- monoclinic GeSiN2O (space group P21): r2SCAN volume 12.8 Å³ per atom